First-principles data

We ran PBEsol+D3(BJ) on C substituting for N in Ga4NP2As (Cm) (1 in 4) (remark: doubtful: it includes the strain energy of another functional's geometry) and found that its substitution energy is 2.04 eV.

We ran DFT-LDA on Cu₄Pd₂AuSn (No. 38) (remark: doubtful: it includes the strain energy of another functional's geometry) and found that its formation energy is -0.13 eV per atom.

When Co substituting for Nb (3-fold site) in Ba5Nb4O15 (P-3m1) (1 in 4) is calculated with DFT (PBEsol), the net spin moment of the cell is 2 μB and the largest spin moment on one atom is 1.103 μB.

We ran r2SCAN meta-GGA on Mo₇W₂Ir₃Pt₃Al₉ (No. 1) and found that its mean distance from W to its 12 nearest neighbours is 2.829 Å.